LaMgCuP2 (P3m1), electrons by HSE06 with spin–orbit coupling => largest ratio of power factor to scattering time at 300 K with a thermopower of at least 100 μV/K in magnitude 14 ×10¹⁰ W/(m K² s)
zinc blende AlP (F$\bar{4}$3m) by r2SCAN => powder SHG coefficient 13.7 pm/V, d$_{max}$ for E(2ω) ∥ E(ω) 18.7 pm/V, refractive index (RI) 2.706, Miller's delta 0.054 pm/V; vs experimental value: refractive index 3 (zincblende, at 500 nm)